Calculated properties

An inhibitor layer of pyridine (bound by pyridine → pyridine*) on a-Ta₂O₅ (4.7 OH/nm²) (supercell area of 1.27 nm²) was studied in optB88-vdW//r²SCAN+rVV10 (remark: r2SCAN+rVV10 missed its lab check on layers' densities and losses; one more molecule would fit; one patch of a glass that a learned potential made; the slab has a lower form), where its differential reaction energy per molecule between coverages of 0.8 and 1.6 nm⁻² equals -1.35 eV and its differential reaction energy per molecule between coverages of 1.6 and 2.4 nm⁻² equals -0.92 eV.
An inhibitor layer of N,N-dimethylaniline (bound by PhNMe2 → C8H10N* + ½ H2) on bare (100) face of TiN (supercell area of 1.78 nm²) was studied in RPBE//r²SCAN+rVV10 (remark: r2SCAN+rVV10 missed its lab check on layers' densities and losses; its electronic state is in doubt), where its differential reaction energy per molecule between coverages of 0 and 0.6 nm⁻² equals 1.06 eV, its differential reaction energy per molecule between coverages of 0.6 and 1.1 nm⁻² equals 1.07 eV, its differential reaction energy per molecule between coverages of 1.1 and 1.7 nm⁻² equals 1.10 eV, its differential reaction energy per molecule between coverages of 1.7 and 2.2 nm⁻² equals 1.21 eV and its differential reaction energy per molecule between coverages of 2.2 and 2.8 nm⁻² equals 4.45 eV.
An inhibitor layer of butanethiol (bound by BuSH + OH* → C4H9S* + H2O) on a-HfO₂ (6.7 OH/nm²) (supercell area of 1.19 nm²) was studied in ωB97M-V//r²SCAN+rVV10 (remark: r2SCAN+rVV10 missed its lab check on layers' densities and losses; one patch of a glass that a learned potential made), where its differential reaction energy per molecule between coverages of 0 and 0.8 nm⁻² equals -0.24 eV, its differential reaction energy per molecule between coverages of 0.8 and 1.7 nm⁻² equals -0.15 eV, its differential reaction energy per molecule between coverages of 1.7 and 2.5 nm⁻² equals -0.18 eV, its differential reaction energy per molecule between coverages of 2.5 and 3.3 nm⁻² equals -0.14 eV and its differential reaction energy per molecule between coverages of 3.3 and 4.2 nm⁻² equals 0.43 eV.
Within optB88-vdW on rev-vdW-DF2 geometries, an ordered monolayer of the aminosilane C10H17NSi (O-H* + R-SiMe2(NMe2) → O-SiMe2R* + HNMe2, R = phenyl) on α-Al₂O₃(0001) (hydroxylated, 15.3 μ-OH/nm²) (remark: not checked against measurements; a small difference, which magnifies errors; at one density or more, includes a rearrangement of the surface) is found to have an incremental reaction energy per added molecule (2.56 → 3.41 nm⁻², negative if exothermic) of 3.9 eV.
An ordered monolayer of the silanetriol C18H40O3Si (O-H* + R-Si(OH)3 → O-Si(OH)2R* + H2O, R = octadecyl) on 4H-SiC(0001), with one OH on each top Si atom was studied in BEEF-vdW on rev-vdW-DF2 geometries (remark: not checked against measurements; on the hexagonally stacked one of this polytype's two terraces; the silanes aren't cross-linked; a small difference, which magnifies errors; at one density or more, a proton has passed between the heads, so the equation gives their average form), where its incremental reaction energy per added molecule (3.49 → 4.07 nm⁻², negative if exothermic) equals -1.0 eV.
An ordered monolayer of the thiol C2H6S (R-SH → RS* + ½ H2, R = ethyl) on bare W(110) was studied in optB88-vdW on rev-vdW-DF2 geometries (remark: not checked against measurements; a small difference, which magnifies errors), where its incremental reaction energy per added molecule (3.54 → 4.04 nm⁻², negative if exothermic) equals -2.0 eV and its incremental reaction energy per added molecule (4.04 → 4.72 nm⁻², negative if exothermic) equals -2.5 eV.
Within rev-vdW-DF2, an ordered monolayer of the carboxylic acid C7H6O2 (R-COOH → RCOO* + ½ H2, R = phenyl) on pristine Cu(100) (remark: not checked against measurements; a small difference, which magnifies errors) is found to have an incremental reaction energy per added molecule (3.94 → 4.51 nm⁻², negative if exothermic) of -1.3 eV and an incremental reaction energy per added molecule (4.51 → 5.26 nm⁻², negative if exothermic) of -1.1 eV.
Within rev-vdW-DF2, an ordered monolayer of the carboxylic acid C12H24O3 (R-COOH → RCOO* + ½ H2, R = 11-hydroxyundecyl) on pristine Mo(110) (remark: not checked against measurements; a small difference, which magnifies errors; at one density or more, a carboxylate has bent over, and binds through its carbon too) is found to have an incremental reaction energy per added molecule (3.58 → 4.09 nm⁻², negative if exothermic) of -2.6 eV and an incremental reaction energy per added molecule (4.09 → 4.77 nm⁻², negative if exothermic) of -2.6 eV.